Simulation summary

trigonal WCrInScO8 [No. 156] / r2SCANh (remark: doubtful: it includes the strain energy of another functional's geometry) / energy of mixing ΔE_mix (reference states: ScInW2O8 and ScInCr2O8, both in space group P-3m1): 6.520 meV/atom